DFT results

## monoclinic NiO(OH) in Cm
r2SCAN+U results
magnetization M: 0.2 μB per atom

## Hg2Si3O8 in P21/c
DFT (r2SCAN) results
calculated bandgap: 3.7 eV

## monoclinic K₃LiSi₄ in P2₁/c
DFT (r2SCAN) results
shear modulus of elasticity: 8 GPa
elastic modulus: 20 GPa

## marcasite-type RuTe₂ in Pnnm, temperature: 300, bands: hse06, carriers: electrons, doping: 19
AMSET without the carriers' screening of phonons (r2SCAN's bands fitted to HSE06's, with spin-orbit coupling) results
Seebeck coefficient calculated with AMSET at room temperature and an electron concentration of 10¹⁹ cm⁻³: -272 μV K⁻¹
n-type PF_max at room temperature calculated with AMSET: 35.5 μW/(cm K²)
maximum n-type power factor along the best axis at room temperature (AMSET): 42.3 μW/(cm K²)
thermoelectric power factor (PF) anisotropy ratio, best/worst axis, with electron doping optimised for the best axis (AMSET, T = 300 K): 1.5
peak n-type ZT at room temperature with an assumed lattice thermal conductivity: 0.36

## hexagonal KNbO₂ in P6₃/mmc
hybrid DFT (HSE06) results
volume: 13 Å3/atom

## tetragonal K₃Na₃Bi₂ in P-4m2
r2SCAN+rVV10, at 300 K with vibrations results
V(300 K) from r2SCAN with phonon contributions: 33.18 Å3/atom

## orthorhombic BaCdSiS₄ in Ama2
r2SCAN+rVV10 results
volume: 26 Å3/atom

## monoclinic K₆Ta₃Nb₃O₁₂(BO₃)₄ (0 0 1) in Pm, terminated at a different atomic plane
DFT (r2SCAN) results
E_surf: 0.9 J/m2

## monoclinic Pb₆ZrO₈ in P2₁/c
r2SCAN with spin-orbit coupling results
E_inv (r2SCAN, negative for inverted bands): 2.18 eV

## trigonal MoTe₃O₉ in P31c
DFT (r2SCAN) results
electronic contribution to the dielectric constant from r2SCAN: 5.16

## rhombohedral Bi₂Sb₂Te in R-3m
r2SCAN+rVV10 results
ρ: 8.26 g/cm3
energy above the lowest-energy combination of other phases: 94 meV atom⁻¹
cohesive energy Ec: 2.64 eV atom⁻¹
DOS(EF): 0.60 per eV per atom

## trigonal Li₅B₄ in P-3m1
DFT (r2SCAN) results
ρ: 1.14 g/cm3
cohesive energy Ec: 3.70 eV atom⁻¹
DOS(EF): 0.283 per eV per atom